Calculated properties

| Compound | Symmetry | Method | Volume [Å³ per atom] |
|---|---|---|---|
| TaHSe2 | R3m | r2SCAN+rVV10 | 17.0 |